Simulation summary

Task: estimate the DFT-r2SCAN result for BS3Sm (space group Pna2_1) (remark: signs depend on the cell's orientation).
Answer: electro-optic tensor element r42 -4.13 pm/V, electro-optic tensor element r23 -3.25 pm/V, electro-optic tensor element r33 2.31 pm/V, electro-optic tensor element r51 -0.11 pm/V and electro-optic tensor element r13 0.03 pm/V